First-principles data

Formula & Space group & Case & Method & Calculated band gap [eV] & measured \\
\hline
wurtzite HgTe & P63mc & - & CAM-B3LYP & 2.1 & HgTe (phase not stated): band gap 0.0 eV (zero-gap material) \\
trigonal Sn$_3$CdZn$_2$O$_6$ & P3m1, no. 156 & - & r2SCAN & 0.0 & - \\
ScZrP2 & I41/amd & - & r2SCAN & 0.0 & - \\
tetragonal Mn$_2$InGa & P4/mmm, no. 123 & in the Ti$_2$InGa lattice & MS2 & 0.0 & - \\
Ag4TiTe3S & Cm & - & HSE06 & 1.6 & - \\
tetragonal GaNbO$_4$ & I-4, no. 82 & - & DD-RSH-CAM & 9.4 & - \\
delafossite AgInO$_2$ & - & uniaxial strain ε = +2.4% along [1-100] & LDA & 0.3 & unstrained AgInO2 (α, delafossite, R-3m): band gap 1.92 eV \\
B2 CoGa & Pm-3m & +2% biaxial strain in the (111) plane & N12-SX & 0.0 & - \\